First-principles data

ReSTe (F-43m) by DFT-HSE06 -> formation enthalpy -0.48 eV atom⁻¹
Ba2Sr2P2O (I4/mmm) by SCAN (remark: doubtful: it includes the strain energy of another functional's geometry) -> formation enthalpy -1.81 eV atom⁻¹
La2Rh4NiPdB2 (I4/mmm) by DFT-r2SCAN -> formation enthalpy -0.69 eV atom⁻¹
LaYW2N6 (Amm2) by MS2 (remark: doubtful: it includes the strain energy of another functional's geometry) -> formation enthalpy -0.97 eV atom⁻¹